Compound	Case	Theory	Remark	Result
dissociation of adsorbed CH2OH into adsorbed CHOH and an adsorbed H atom on Al-terminated γ-TiAl(110)	-	r2SCAN+rVV10//rev-vdW-DF2	not checked against measurements; the slab's lower magnetic state isn't used	reaction energy (each species adsorbed separately) -0.15 eV
gadolinium-doped wurtzite AlN (8.33% of cation sites)	(0001) film, -1% biaxial strain, one Al44Gd4N48 SQS, lowest-barrier unconstrained switching path found, 48 f.u.	HSE06 on r2SCAN+rVV10 geometries	not checked against measurements	switching barrier 67.9 meV per formula unit
the gas-phase reaction CH3CHCHCCH → CH3CHCCCH + H	-	ωB97M(2)//PBE0-D3(BJ)	not checked against measurements	reaction enthalpy at 298 K 432.4 kJ/mol
aqueous-phase attack of H2O on the oxide of SiGe (modeled by the GeF3-OSiH3 cluster) with rupture of the Ge–O bond	associative reaction in pure water with 3 more waters included explicitly, alternative to the lowest route found	r2SCAN-D4/SMD//B3LYP-D4	this method missed its lab check; rough, as a constrained structure stands in for a saddle	Gibbs energy barrier at 25 °C (largest rise from the reactants or any minimum reached first) 46.9 kJ/mol
gas-phase reaction [GaMe2Et]2 → 2 GaMe2Et	-	ωB97M(2)//PBE0-D3(BJ)	-	dissociation enthalpy at 298 K 26.2 kJ/mol
single W atom on free-standing ML 1H-WS2 with a pair of nearest-neighbour vacant S columns	at the relaxed adatom position	r2SCAN+rVV10	-	Bader charge of W 0.35 e; Hirshfeld moment of W 0.00 μB; net spin moment 0 μB; shortest W-W distance 2.45 Å; shortest W-S distance 2.55 Å
second transition state in the aqueous cleavage of the Si-O bond of Si(OH)3-OSn(OH)3 (a cluster model of a silicate of Sn) by OH⁻	3 further explicit waters, etchant at 1 mol/L, associative path; at this point: Si-O breaks	ωB97M-V/SMD//B3LYP-D4	-	Si-O Wiberg bond order (bond to the leaving group) 0.25; intrinsic atomic orbital charge on the central Si 1.88 e; intrinsic atomic orbital charge on the leaving O -0.89 e
In-Ga-Zn oxide (amorphous, 2:1:1 metal atomic ratio)	O atom (bonded to 2 In and 1 Ga; 2.64 Å from the defect) at an O vacancy holding one H (charge +1; as H on metal; the missing O was bonded to 2 Ga and 1 Zn; nearest metals Ga at 1.9 Å, Zn at 1.9 Å, Ga at 2.4 Å, Ga at 2.4 Å and Ga at 3.4 Å)	LAK on r2SCAN geometries	such values missed their lab check; a learned potential made the glass	quadrupole coupling C_Q of ¹⁷O 2.69 MHz